compound  symmetry  case  functional  result
tetragonal palladium platinum silicide PdPtSi$_2$  P4mm  +1% uniaxial deformation along [100], cell otherwise fixed  LDA  D(E) averaged from about 0.2 eV below to about 0.2 eV above E$_F$ 0.209 states/eV per atom; average Fermi velocity 7.123 10⁵ m/s
tetragonal intermetallic Mn$_2$NiMg$_3$  P4/mmm  in the Mn$_2$NiAl$_3$ lattice  LAK  D(E) averaged from about 0.2 eV below to about 0.2 eV above E$_F$ 0.399 states/eV per atom; spin polarization near E$_F$ -42.44 %; largest atomic spin magnetic moment 3.223 μ_B
tetragonal intermetallic Hf$_5$ZrRh$_4$  P4/mmm  -  r2SCAN-L  D(E) averaged from about 0.2 eV below to about 0.2 eV above E$_F$ 0.774 states/eV per atom
tetragonal intermetallic Co$_5$Ni$_4$  I4/mmm  +2.25% shear, axes [001] and [110]  GGA-PBEsol  D(E) averaged from about 0.2 eV below to about 0.2 eV above E$_F$ 1.024 states/eV per atom; spin polarization near E$_F$ -69.90 %; largest atomic spin magnetic moment 1.637 μ_B; strain energy 2.853 meV atom⁻¹; shear component of the stress tensor 3.857 GPa